Q: What does DFT-LDA give for Hf0.5Zr0.5O2 in the polar orthorhombic phase (space group Pca2_1, No. 29) with uncompensated V_O on 1.56% of O sites (polar-phase (001) in-plane lattice, ε∥ = -2%, this phase in its lowest-energy epitaxial orientation, single quasirandom Hf16Zr16O63 supercell) (remark: not checked against measurements)?
A: The min(apc, bpc, cpc) is 4.897 Å, the bpc (apc ≤ bpc ≤ cpc) is 5.093 Å and the largest pseudocubic lattice parameter is 5.211 Å.

Q: What does DFT-LDA give for antipolar orthorhombic (Pbca) HfO2 with Si on 6.25% of the cation sites (clamped to the polar phase's (001) plane at 0% biaxial strain, in its own lowest orientation, one quasi-random Hf30Si2O64 cell) (remark: not checked against measurements)?
A: The min(apc, bpc, cpc) is 4.948 Å, the bpc (apc ≤ bpc ≤ cpc) is 4.963 Å and the largest pseudocubic lattice parameter is 5.207 Å.